r²SCAN on r²SCAN+rVV10 geometries gives a surface F atom (bonded to Al; 1.0 Å above the adsorbate-free surface's top heavy atom) beside intact adsorbed BF3 on amorphous Al2O3 with 7.2 F per nm² (coverage 0.90 per nm²) (remark: one small patch, and a learned potential made the glass; the surface is metastable, as it has a lower form; a bond of the surface opens) a net Bader charge of the fluorine atom in the ground state of -0.84 e and a Bader charge on core-ionised F, counting the hole's positive charge of 0.03 e.
r²SCAN on r²SCAN+rVV10 geometries gives an F atom (bonded to Ge) of intact adsorbed GeF4 on α-cristobalite SiO2(101) with 4.9 single silanols per nm² (coverage 0.61 per nm²) (remark: at best metastable, as a reacted form is lower) a net Bader charge of the fluorine atom in the ground state of -0.70 e, a Bader charge on core-ionised F, counting the hole's positive charge of 0.05 e and a number of electrons gained by the adsorbate on core-hole formation from Bader analysis, which overestimates the charge transfer of 0.07.
r²SCAN on r²SCAN+rVV10 geometries predicts that an F atom (bonded to S, and to Hf of the surface) of intact adsorbed SF6 on bare monoclinic HfO2(-111) (coverage 0.76 per nm²) (remark: less sure, as electrons probably drifted into a level that the hole pulls down) has a Bader charge on core-ionised F, counting the hole's positive charge of 0.02 e and a number of electrons gained by the adsorbate on core-hole formation from Bader analysis, which overestimates the charge transfer of 0.15.